First-principles data

r²SCAN predicts that BaRh₂In₂ intermetallic (space group Fddd) has an electric field gradient (EFG) Vzz at indium nuclei of 20.9 ×10²¹ V/m², an EFG asymmetry parameter η at the In site of 0.66, an In quadrupolar coupling constant CQ (absolute value) of 391 MHz and a highest zero-field quadrupole resonance frequency of the In nuclei of 62.8 MHz.

r²SCAN predicts that TmMgSn (space group I4/mmm) has a DOS at the Fermi level of 0.30 per eV per atom.

r²SCAN+U gives tungsten oxide (W₃O₈) (space group Cmmm) a worst-axis ρ0λ of 259 ×10⁻¹⁶ Ω m² and a degree of transport spin polarisation of 100 %.

r²SCAN+rVV10 predicts that In₂(C₂O₄)(SeO₃)₂·4H₂O (space group P-1) has an electron band mass of 6.60 mₑ.

r²SCAN gives MgGa₈ intermetallic (space group I4/mmm) an electric field gradient (EFG) Vzz at magnesium nuclei of 0.10 ×10²¹ V/m², an EFG asymmetry parameter η at the Mg site of 0.00, a Mg quadrupolar coupling constant CQ (absolute value) of 0.473 MHz and a highest zero-field quadrupole resonance frequency of the Mg nuclei of 0.142 MHz.

r²SCAN gives strontium gallium germanide (SrGaGe) (space group P3m1) an ε2^inter(3 eV) of 13 and an ε2^inter(5 eV) of 7.1.

r²SCAN gives Sc2CoGa2 (space group C2/m) an unscreened plasma frequency of 2.31 eV, an RMS Fermi velocity of 2.66 ×10⁵ m/s, a resistivity–mean free path product (ρλ) of 27.4 ×10⁻¹⁶ Ω m², a lowest free-carrier plasma energy of 1.36 eV, a maximum plasma energy ħω_p of 3.31 eV and a ρλ product along the best axis of 14.6 ×10⁻¹⁶ Ω m².

r²SCAN gives strontium gold zinc silicide (Sr₂Au₄Zn₃Si) (space group P-4m2) a real part of the dielectric constant at a wavelength of 633 nm of -12 and an imaginary dielectric function ε2(633 nm) of 22.

r²SCAN predicts that Cr2P (space group Pnma) has an average volume of chromium atoms by Bader partitioning of 10.7 Å^3 and an average volume of phosphorus atoms by Bader partitioning of 17.0 Å^3.

r²SCAN+U predicts that rubidium beryllium plutonium chloride (RbBe₂PuCl₈) (space group R-3) has a total magnetic moment per atom of 0.42 μ_B/atom.

r²SCAN predicts that Rb₂Na₅O₂Cl₃ (space group I4/mmm) has a computed bandgap of 2.47 eV.

r²SCAN gives the Mössbauer signal from 99Ru nuclei in Sc₃Mg₂Ru intermetallic (space group Cmmm) an isomer shift (IS) at the Ru site relative to Ru metal of 0.07 mm/s, a Ru quadrupole coupling constant of 0.23 mm/s, an electric field gradient (EFG) Vzz at ruthenium nuclei of 2.96 ×10²¹ V/m² and an EFG asymmetry parameter η at the Ru site of 0.83.